DFT results

Crystal; Symmetry; Case; lab value; Theory; Remark; Result
Ru1 Y1; P63/mmc, No. 194; -; -; r2SCAN-L; -; "density of states within about 0.2 eV of the Fermi level 0.412 states/eV per atom; mean Fermi velocity 6.677 10⁵ m/s; energy relative to the CsCl type structure 32.57 meV/atom"
Al4 Cu1 Pt2; R-3m, No. 166; -; -; HLE17; -; density of states within about 0.2 eV of the Fermi level 0.287 states/eV per atom
Mo2 Nb1 S4; C2/m, No. 12; -; -; SCAN; -; density of states within about 0.2 eV of the Fermi level 0.347 states/eV per atom
titanium(II) sulfide (TiS); P-6m2, No. 187; at a pressure of 4 GPa; -; DFT-HSE06; -; density of states within about 0.2 eV of the Fermi level 0.096 states/eV per atom
Ru1 Sn2; I4/mcm, No. 140; -; -; PBEsol+SOC; -; density of states within about 0.2 eV of the Fermi level 0.676 states/eV per atom
Ag1 Al2 S4; P-42m, No. 111; (001) plane strained biaxially by +1.5%, remaining dimensions unchanged; -; DFT-PBEsol; -; "density of states within about 0.2 eV of the Fermi level 0.614 states/eV per atom; energy relative to the unstrained cell 3.399 meV/atom; mean in-plane stress, positive in tension 1.571 GPa"
niobium monosulfide (NbS); P63/mmc, No. 194; hexagonal wurtzite as starting point; -; LDA (VWN); doubtful; density of states within about 0.2 eV of the Fermi level 1.096 states/eV per atom
C4 Hf1 Mo1 Ti2; C2/m, No. 12; -0.75% (001) biaxial strain; -; r2SCAN+D3(BJ)-ATM+SOC; -; density of states within about 0.2 eV of the Fermi level 0.320 states/eV per atom
Ba2Ni4In3Ga; P-4m2; -; -; DFT (LDA); doubtful; density of states within about 0.2 eV of the Fermi level 0.802 states/eV per atom
Bi1 Sc5 Se4; Immm, No. 71; -0.5% (001) biaxial strain; -; DFT-HSE06; -; density of states within about 0.2 eV of the Fermi level 0.464 states/eV per atom
As3 Fe1 La2 Rh4; P-4m2, No. 115; -; -; DFT-r2SCAN; -; density of states within about 0.2 eV of the Fermi level 0.546 states/eV per atom
TaMo2Te6; C2/m; -; -; rVV10+SOC; -; density of states within about 0.2 eV of the Fermi level 0.352 states/eV per atom
Hf1 Se6 Sn1 Zr1; P3m1, No. 156; at a pressure of 0.5 GPa; -; SCAN; -; density of states within about 0.2 eV of the Fermi level 0.350 states/eV per atom
Al4 Ca2 Ge3 Li1; P-4m2, No. 115; -; -; DFT-r2SCAN; -; density of states within about 0.2 eV of the Fermi level 0.340 states/eV per atom
vanadium (V); Im-3m, No. 229; -; -; DFT (LDA); -; "density of states within about 0.2 eV of the Fermi level 1.687 states/eV per atom; mean Fermi velocity 4.234 10⁵ m/s"
Cu2 Pd1 Te6; P-31m, No. 162; (0001) plane strained biaxially by +1.5%, remaining dimensions unchanged; -; DFT-r2SCAN; -; "density of states within about 0.2 eV of the Fermi level 0.511 states/eV per atom; energy relative to the unstrained cell 4.616 meV/atom; mean in-plane stress, positive in tension 2.122 GPa"
B1 cadmium telluride; -; -; -; GW (G0W0@PBEsol); -; "density of states within about 0.2 eV of the Fermi level 0.434 states/eV per atom; mean Fermi velocity 5.521 10⁵ m/s"
Al1 Nb3 Ti1 W3; R3, No. 146; +0.75% strain applied along the [11-20] axis; -; r2SCAN+D3(BJ); -; density of states within about 0.2 eV of the Fermi level 0.554 states/eV per atom
Sc1 Zr5; Cm, No. 8; at a pressure of 1 GPa; -; DFT (LDA); doubtful: the average over energy may be far from the value at the Fermi level itself, and can even change the other way; density of states within about 0.2 eV of the Fermi level 0.778 states/eV per atom
MnAl; Pm-3m; -0.75% uniaxial strain along [111]; unstrained MnAl (τ, P4/mmm): ordered moment = 1.94 μB (for Mn); DFT-HSE06; -; "density of states within about 0.2 eV of the Fermi level 0.316 states/eV per atom; spin polarisation near the Fermi level -34.30 %; largest spin moment on one atom 3.452 μB"
molybdenum diphosphide (MoP2); Cmc21, No. 36; +0.8% (001) biaxial strain; -; DFT-HSE06; -; "density of states within about 0.2 eV of the Fermi level 0.122 states/eV per atom; energy relative to the unstrained cell 2.455 meV/atom; mean in-plane stress, positive in tension 3.324 GPa"
Ge1 Ti1 Y1; P4/nmm, No. 129; -; -; optB88-vdW; -; density of states within about 0.2 eV of the Fermi level 1.052 states/eV per atom
D019 V3Sn; -; -1% (0001) biaxial strain; -; MS2; -; density of states within about 0.2 eV of the Fermi level 1.137 states/eV per atom
Au4 Pt4 Zr1; I4/mmm, No. 139; under +2.25% shear between [100] and [001]; -; MS-B86bl; -; density of states within about 0.2 eV of the Fermi level 0.289 states/eV per atom